Calculated properties

compound  case  functional  remark  result
bare Si(100), with buckled dimers (p(2×2))  band of the Hf-Cl stretch of Cl bonded to Hf (the higher in wavenumber of 2 such; one mode per cell) at the reacting site after the step HfCl4 → HfCl3* + Cl*, 1.2 nm² cell  DFT-PBEsol  the product may have lower forms  harmonic vibrational frequency 389 cm-1
monoclinic hafnium(IV) oxide  Ta_Hf–Si_Hf, charge +1, C1 symmetry, local vibrational mode: the highest of 2, mainly a stretch of O-Si  DFT-r2SCAN  its lab check passed, but had no case like this  harmonic frequency 947 cm-1; harmonic frequency with the defect's ²⁸Si replaced by ³⁰Si 942 cm-1; ω_harm (¹⁶O→¹⁸O, one O at 1.64 Å from defect Si) 909 cm-1
Q³ α-cristobalite SiO2(101) surface (4.9 SiOH nm⁻²)  band of the O-H stretch of OH bonded to Si (2 modes per cell) at the reacting site before the step O-H* + SiH3(NiPr2) → O-SiH3* + HNiPr2, 1.6 nm² per periodic cell  r2SCAN+rVV10  such values missed their lab check in r2SCAN+rVV10  harmonic vibrational frequency (intensity-weighted average) 3773 cm-1; 0→1 transition wavenumber (Morse oscillator estimate) 3582 cm-1; harmonic frequency ω of the deuterated analog (D for H) 2747 cm-1
beta-trisilicon tetranitride  H_i–P_Si, charge 0, Cs symmetry, local vibrational mode: the 2nd highest of 3  DFT-r2SCAN  may lie within the host's longitudinal optical band  harmonic frequency 1161 cm-1; harmonic wavenumber after ¹⁴N → ¹⁵N isotope substitution at an N site 1.00 Å from the defect H atom 1144 cm-1